DFT results

1. CoIn₂(101) surface in I4/mcm, 6.3 Å film: DFT (PBEsol) (remark: doubtful: the cells may differ in a second way, such as a distortion that only some of them made, so their differences needn't come from the stated change) net spin moment 0.0 Bohr magnetons per atom
2. AgCuAl₆ in Fm3̄m, Cu_Al⁰, 32-atom cell, from the pure elements: DFT (PBEsol) ΔE_f -0.3 eV
3. NbVMoSi₂ in Cmmm: PET-MAD-S 1.6 (machine-learned potential) atomic volume 14 Å^3/atom
4. MgYAl(101̄0) surface in P6₃/mmc, 13.1 Å film: HSEsol calculated E_g 0.0 eV
5. AgAuS2 in P21/c, Se substituting for S (3-fold site), 6.25% Se: r2SCAN meta-GGA calculated widest band gap in the vicinity of the Fermi level 0.328 eV, calculated HOMO-LUMO energy gap ΔE_HL 0.328 eV
6. Ni₂SnSb(112̄0) surface in P6̄m2, 7.8 Å film: DFT (PBEsol) workfunction 4.7 eV
7. TaPtCuZn in F4̄3m: DFT-LDA average DOS within approximately ±0.4 eV of the Fermi level 0.400 states/eV per atom
8. Fe₂NiGa(110) surface in F4̄3m, 4.0 Å film: r2SCAN meta-GGA (remark: doubtful) average DOS within approximately ±0.2 eV of the Fermi level 0.699 states/eV per atom, spin polarization ratio near the Fermi energy -51.55 %
9. InGaSe2 in Pmma, sheet, 1 layer: rVV10 ionization potential (IP) 5.9 eV
10. Lu₂S₂Te(010) surface in Immm, 5.2 Å film: r2SCAN+D3(BJ)-ATM+SOC E_vac − E_CBM 3.1 eV
11. Cu₂MoWO₇ in P1̄: DFT (PBEsol) bulk modulus B 76 GPa
12. Sc₃SiC in Pm3̄m, Ge_Si, 1 in 7: r2SCAN meta-GGA substitution energy E_sub -0.4 eV
13. CsKSeF6 in P312: r2SCAN meta-GGA calculated widest band gap in the vicinity of the Fermi level 4.899 eV, calculated HOMO-LUMO energy gap ΔE_HL 4.899 eV
14. Ti₄NbCN₄(001) surface in I4/mmm, 10.6 Å film: HSE06 hybrid DFT workfunction 2.7 eV
15. RbBS3 in P21/c, (001) surface, 11.2 Å film: WC E_vac − E_CBM 2.5 eV
16. Heusler TiCo2Al in Fm-3m, (110) surface, 6.1 Å film: DFT-LDA workfunction 4.9 eV
17. TaWMo₂ in P4/mmm, v_Ta⁰, 32-atom cell: HSE06 hybrid DFT average DOS within approximately ±0.4 eV of the Fermi level 0.498 states/eV per atom
18. MgSb₂F₈ in C2/m: SCAN+rVV10 (remark: doubtful: it includes the strain energy of another functional's geometry) heat of formation -2.9 eV atom⁻¹
19. Cu₂InAlS₄ in Fmm2: HSE06 hybrid DFT lattice parameter c 10.86 Å, density ρ 4.134 g/cc, mean nearest-neighbor separation 2.308 Å, average distance from In to its 4 nearest neighbors 2.478 Å
20. Ba₆PdAg₅ in C2/m: WC average DOS within approximately ±0.4 eV of the Fermi level 0.780 states/eV per atom
21. Pt₂SeS in P4/mmm: SevenNet-l3i5 (machine-learned potential) atomic volume 18 Å^3/atom
22. Y₂AgSe(001) surface in Cmcm, 6.2 Å film: HSE06 hybrid DFT calculated E_g 0.0 eV
23. Na₆Ca₃Ge₃Se₂Br₁₆ in P1, far pair: PET-OMat-S (machine-learned potential) E_int of the pair (< 0 for attraction) -0.101 eV
24. Cs₃TeO₃F₃ in R3, Cl_F, 1 in 9: MS-B86bl calculated widest band gap in the vicinity of the Fermi level 2.919 eV, calculated HOMO-LUMO energy gap ΔE_HL 2.919 eV
25. LaAuCu₄ in F4̄3m, Au_Cu⁰, 24-atom cell: r2SCAN meta-GGA average DOS within approximately ±0.4 eV of the Fermi level 0.437 states/eV per atom
26. CoO₂, Ru_Co in a sheet, 1 in 12: r2SCAN meta-GGA spin polarization ratio near the Fermi energy -88.14 %, M_tot per cell 13 μB
27. HgZn₄SeTe₄(010) surface in Cm, 6.4 Å film: HISS ionization potential (IP) 6.0 eV
28. Zr4CoNi3Bi4 in P-43m: HSE06 hybrid DFT heat of formation -0.4 eV atom⁻¹
29. YMnCo₄ in F4̄3m, Co_Y⁰, 24-atom cell: r2SCAN meta-GGA (remark: doubtful) M_tot per cell 43.34 μB
30. Ti₄Rh₂Pt₂Cu₃AgAl₄ in I4̄2m: HISS+SOC calculated E_g 0.0 eV
31. Zr₆PdIn in I4/mmm: PET-OMat-S (machine-learned potential) VRH shear modulus G 32.33 GPa, aggregate Young's modulus Y (VRH) 87.12 GPa, elastic stiffness constant C11 108.7 GPa, elastic stiffness constant C12 82.68 GPa, elastic stiffness constant C13 88.12 GPa, elastic stiffness constant C33 127.6 GPa
32. Sr₂Ni₂SnGe₃ in Cm: DFT-LDA average DOS within approximately ±0.4 eV of the Fermi level 0.504 states/eV per atom